First-principles data

At the PBEsol ΔSCF on r2SCAN+rVV10 geometries level, an Al atom (in a molecule with no bond to the surface; bonded to 3 H and N) of intact adsorbed AlH3(NMe3) on α-cristobalite SiO$_{2}$(101) with 4.9 Q³ silanols/nm² (coverage 0.61 per nm²) (remark: its lab check passed, but had no case like this; its calibration, in a metal, may not carry over) shows a core-level Al 2p3/2 binding energy (from the vacuum level of the adsorbate-free surface, calibrated to one measured line) of 79.23 eV.